Computed values

Q: What does LDA give for Ba2AgCuO4 (P4/mmm, no. 123)?
A: The elastic stiffness coefficient c33 is 160.8 GPa, the elastic stiffness coefficient c44 is 56.10 GPa, the highest Γ-point phonon frequency of the simulation cell is 506.2 cm⁻¹, the polycrystalline Poisson's ratio ν (Hill average) is 0.272, the longitudinal acoustic velocity (polycrystalline average) is 5.425 km/s and the polycrystalline transverse sound velocity is 3.038 km/s.

Task: estimate the PBEsol result for HfZr2TiN4 (P-6m2, no. 187).
Answer: elastic stiffness coefficient c33 575.1 GPa, elastic stiffness coefficient c44 114.6 GPa, polycrystalline Poisson's ratio ν (Hill average) 0.257, longitudinal acoustic velocity (polycrystalline average) 7.427 km/s, polycrystalline transverse sound velocity 4.249 km/s and Debye temperature derived from elastic moduli 630.2 K